Computed values

Compound  System  Functional  Remark  out-of-plane E-field in the film (negative if depolarizing) [MV/cm]
FE Hf0.5Zr0.5O2(111) (Pca2_1) between (111)-oriented platinum plates with no voltage across them  6 cation planes thick, ordered alloy, fcc Pt strained to fit the film, abrupt single-domain model, polarization counted from cubic fluorite, with Nb in place of all the outermost cations and 1/2 O added for each outermost cation at its top interface, polarized away from the top interface  RPBE on r²SCAN+rVV10 geometries  not checked against measurements; an electrode reconstructed  2.7
a shorted capacitor of polar (Pca21) HfO2 (111) between Ru(0001) electrodes  6 cation planes thick, hcp Ru strained to fit the film, abrupt single-domain model, polarization counted from cubic fluorite, with 1/2 O removed and 1/2 N added for each outermost cation at its top interface, polarized away from the top interface  TASK on r²SCAN+rVV10 geometries  not checked against measurements  2.4
shorted metal-ferroelectric-metal structure of Pca2_1 Hf0.5Zr0.5O2(001) with Ti-terminated TiN(111) as top and bottom electrodes  8 cation planes thick, ordered alloy, rock-salt TiN strained to fit the film, abrupt single-domain model, polarization counted from cubic fluorite, with W in place of all the outermost cations and 1 O added for each outermost cation at its top interface, polarized away from the top interface  r²SCAN+rVV10  not checked against measurements; the film became distorted at an interface  -10.3
short-circuited W(110)/Hf0.5Zr0.5O2(001)/W(110) capacitor with a polar Pca2_1 film  8 cation planes thick, ordered alloy, bcc W strained to fit the film, abrupt single-domain model, polarization counted from cubic fluorite, with 1/2 O removed for each outermost cation at its top interface, polarized toward the top interface  TASK on r²SCAN+rVV10 geometries  not checked against measurements  -2.2